Compound; Space group; Functional; Remark; Average electron effective mass [m₀]
AlRhF6 (aluminum rhodium fluoride); R-3; MVS; doubtful; 4.88